DFT results

When Zr3Cu4Si2 on GaN(000-1) is calculated with r²SCAN with HSE06 band edges (remark: this method failed its lab check), the n-type barrier height is 1.78 eV and the p-type barrier height is 1.38 eV. When a Fm-3m Ir (100) contact to F-43m TiPtGe (100) is calculated with r²SCAN+rVV10 with HSE06 band edges (remark: this method failed a lab check: a barrier's change between two metals on one substrate), the n-type barrier height is 0.99 eV and the p-type barrier height is 0.51 eV. We ran r²SCAN with hybrid band edges on an amorphous Ge0.9Sm0.1O1.95/GaN stack (remark: a learned potential made the glass; this method failed a lab check: barrier for electrons; 4f levels left out) and found that its CBO (Ge0.9Sm0.1O1.95 relative to GaN) is 1.021 eV. When a Cmcm TiSi2 (021) contact to P2_1/c La2SiO5 (100) is calculated with r²SCAN+rVV10 with HSE06 band edges (remark: this method failed a lab check: a barrier's change between two metals on one substrate), the n-type barrier height is 2.15 eV and the p-type barrier height is 4.09 eV.